DFT results

Compound & Symmetry & System & Method & Remark & Result \\
\hline
Ti$_5$Ta$_3$N$_8$ & Im-3m & compare: mixture & LDA & - & DFT-LDA atomic volume 9.56 A^3/atom; LDA-calculated formation enthalpy ΔH$_f$ at 0 K -1.849 eV/atom \\
LiMgVO$_4$ & I-4 & - & r2SCAN+U & - & calculated density 2.67 g cm⁻³; formation energy with respect to competing phases 100 meV per atom \\
Sr$_3$C$_{14}$O$_3$ & P-6 & - & r2SCAN+rVV10 & - & cell volume per atom 12.2 A^3/atom \\
(11-1)-oriented Ba$_8$Sb$_2$Te$_2$S$_3$ surface & C2/m & - & r2SCAN+rVV10 & - & surface formation energy 0.39 J m-2 \\
Ti$_3$Co$_2$BeO & Fd-3m & - & r²SCAN & - & cell volume per atom 11.3 A^3/atom \\
GaSbO4 & I41md & - & HSE06 & - & theoretical band gap E$_g$ 2.84 eV \\
ordered In$_{0.8}$Al$_{0.2}$N & C222$_1$ & - & r²SCAN & - & theoretical smallest direct band-gap energy E$_g$,dir 0.49 eV \\
TmYBi$_2$ & I4$_1$/amd & - & r²SCAN & - & cell volume per atom 30.9 A^3/atom \\
LaScGe$_3$ & P6$_3$/mmc & - & PBEsol & - & cell volume per atom 21.5 A^3/atom \\
GdBi$_{11}$Ge$_{12}$Te$_{36}$ & P321 & - & r2SCAN+rVV10 & - & E$_f$ -0.24 eV/atom \\
ZrAs & Cmcm & - & r²SCAN & - & E$_f$ -1.05 eV/atom \\
Sm3BeAlO7 & P63 & (11-20) surface & r²SCAN & on (11−20), C next to Sm, H to O and Sm & energy barrier for dissociating gaseous CH$_4$ on the surface (r²SCAN) 0.63 eV; ΔE‡_diss(CH$_4$*, r²SCAN) 0.94 eV; r2SCAN transition-state energy for CH$_4$ dissociation 0.63 eV \\
Na3VSe4 & P212121 & - & HSE06 & - & theoretical band gap E$_g$ 1.92 eV \\
TiOsIrGa & Fmm2 & without spin polarization & r²SCAN & - & cell volume per atom 14.1 A^3/atom \\
(0001)-oriented YCl$_2$ surface & P6$_3$/mmc & - & r2SCAN+D4 & - & ionization potential 4.33 eV \\
(110)-oriented tetragonal CaTiO$_3$ surface & - & - & r2SCAN+rVV10 & - & surface formation energy 1.44 J m-2 \\
Ca$_4$AlTaO$_8$ & P2$_1$/c & - & HSE06 & - & theoretical smallest direct band-gap energy E$_g$,dir 5.28 eV; theoretical band gap in the presence of spin-orbit coupling 5.27 eV \\
IrGaGe & R-3m & - & PBEsol & - & magnetic moment 0.00 Bohr magnetons per atom \\
CsNbSe$_2$ & P6$_3$/mmc & - & r2SCAN+rVV10 & - & magnetic moment 0.00 Bohr magnetons per atom \\
PdSc$_{32}$Se$_{32}$S$_{15}$ & Cm & - & r2SCANh & - & magnetic moment 0.00 Bohr magnetons per atom \\
NdThGeTaO$_8$ & C2 & - & r²SCAN & - & E$_f$ -3.25 eV/atom \\
K$_2$HgTe & Fm-3m & - & r2SCAN+rVV10 & - & rigidity modulus 12 GPa; Young's modulus 30 GPa \\
Ti5Ta2Si2N10 & P-3m1 & - & r²SCAN & - & magnetic moment 0.00 Bohr magnetons per atom \\
Ti$_2$TaPtC$_2$Bi & P2/m & - & r²SCAN & - & theoretical band gap E$_g$ 0.00 eV \\
(11-1)-oriented Ag$_2$CO$_3$ surface & P2$_1$/m & - & r²SCAN & - & surface formation energy 0.33 J m-2 \\
AgCr$_2$F$_7$ & Imma & - & r²SCAN & - & largest atomic magnetic moment 2.38 Bohr magnetons; μ_0M_s 0.00 T; energy change from FM to the most stable non-FM ordering -9 meV per magnetic atom \\
Cd$_4$Ti$_8$N$_7$ & P-3m1 & - & PBEsol & - & cell volume per atom 11.8 A^3/atom \\
Tm2(CN2)3 & R-3c & - & HSE06 & 4f levels left out & theoretical smallest direct band-gap energy E$_g$,dir 5.50 eV; theoretical band gap in the presence of spin-orbit coupling 5.37 eV \\
Zn$_7$Ni$_{11}$AlCmO$_{32}$ & Cm & - & r2SCAN+U & - & rigidity modulus 50 GPa; Young's modulus 137 GPa \\
TmLuCl6 & C2 & - & r²SCAN & 4f moments left out & magnetic moment 0.00 Bohr magnetons per atom \\
Li$_6$Ti$_{12}$Cu$_2$B$_{32}$Br & R-3m & - & r²SCAN & - & cell volume per atom 10.1 A^3/atom \\
AuGe$_7$V$_{16}$O$_{48}$ & P1 & - & HSE06 & - & cell volume per atom 10.2 A^3/atom \\